DFT results

aluminum phosphide (AlP) in Pbam, (010) face by DFT (r2SCAN) → surface formation energy 0.45 J/m2
Re-Pt compound Re3Pt4 in P63/m, (21-30) face by DFT (r2SCAN) → surface formation energy 2.40 J/m2
titanium molybdenum nitride (Ti20Mo4N23) in P4/mmm by DFT (r2SCAN) → shear modulus μ 190 GPa, elastic modulus (E) 471 GPa
zirconium germanide (Zr2Ge3) in Pmmn by DFT (r2SCAN) → atomic volume 18.5 Å^3/atom
barium bismuth magnesium telluride (Ba6Bi2Mg2Te5) in R-3m by r2SCAN+rVV10 → ΔH_f -1.67 eV atom⁻¹
Ag1 Be5 Cu9 Si5 Te20 in I-4 by r2SCAN+rVV10 → calculated electronic band gap 0.89 eV
B144 Be1 O23 in Cm by DFT (r2SCAN) → net magnetization 0.00 μB per atom
Ba-Ag-Bi compound Ba2AgBi in Fm-3m by r2SCAN+rVV10 → ρ_calc 6.74 g/cm3, decomposition energy (negative if stable) 48 meV per atom, atomization energy per atom 3.32 eV atom⁻¹
cobalt tantalum telluride (Co2TaTe2) in P21/m by DFT (r2SCAN) → atomic volume 20.9 Å^3/atom
(0001) 4Hb-TaS2 surface by r2SCAN+rVV10 → surface formation energy 0.21 J/m2
Be4 Br1 Cl1 P2 in I-42m by r2SCAN+rVV10 → ΔH_f -0.60 eV atom⁻¹
beryllium palladium sulfide (Be26PdS27) in F-43m, (110) face by DFT (r2SCAN) → ionisation energy 6.30 eV